GGA-PBEsol gives the (11-20) surface plane of Sc4Au2CuGa (space group R-3m, #166) (t_film = 7.0 Å) a surface energy per unit area of 1.3 J/m2.
GGA-PBEsol gives BaZn2AlGe (space group C2, #5) a D(E) averaged from about 0.4 eV below to about 0.4 eV above EF of 0.317 states/eV per atom.
HSE predicts that the (11-20) surface of LiBa2CuP2 (space group P-6m2) (8.6 Å film) has an ionization potential of 3.2 eV.
GGA-PBEsol predicts that Y25Sb5Se18Cl2 (space group P1, #1) (middle pair) (remark: doubtful: the reference from which the result counts may be unsound) has a pair interaction energy E_int (negative values indicate attraction) of -0.081 eV.